First-principles data

compound, symmetry, system, theory, result
SnGeSi, Imm2, +1% uniaxial strain along [100], DFT (r2SCAN), d_max from Ge to its first coordination shell 2.611 angstrom; mean transverse strain ε_trans -0.217 %
VTiGe2, Pmmm, at 1.5 GPa, DFT (PBEsol), d_max from Ge to its first coordination shell 2.918 angstrom; (V − V_0)/V_0 -1.039 %
NbTiGe2Si2, F222, under uniaxial strain of +2% in the [010] direction, DFT (PBEsol), d_max from Ge to its first coordination shell 2.899 angstrom; mean transverse strain ε_trans -0.187 %
thortveitite-type In2Ge2O7, C2/m, at 5 GPa, DFT (PBEsol), d_max from Ge to its first coordination shell 1.755 angstrom; (V − V_0)/V_0 -3.430 %
GeSi3, Pmn21, +0.75% biaxial strain in the (001) plane, DFT (PBEsol), d_max from Ge to its first coordination shell 2.410 angstrom; (001) out-of-plane strain -0.593 %
SnGe3Te4, Cm, -0.5% biaxial strain in the (001) plane, DFT (r2SCAN), d_max from Ge to its first coordination shell 3.328 angstrom
Ge2SnSiO8, Pm, (001)-plane biaxial strain: -0.5%, DFT (PBEsol), d_max from Ge to its first coordination shell 1.922 angstrom; (001) out-of-plane strain 0.576 %
PtNi3Ge4, Pmc21, +3% uniaxial strain along [100], DFT-LDA, d_max from Ge to its first coordination shell 2.973 angstrom; mean transverse strain ε_trans -1.113 %